crystal	symmetry	method	adsorption energy of intact H$_2$ (r²SCAN) [eV]
ordered Hg$_{0.5}$Zn$_{0.5}$S (11-20)	R3m	r²SCAN	-0.06
La$_3$O$_3$Se (001)	C2/m	r²SCAN	-0.09
Nb$_5$Sb$_4$ (110)	I4/m	r²SCAN	-0.34
Hf$_8$C$_3$N$_4$ (001)	C2/m	r²SCAN	-0.19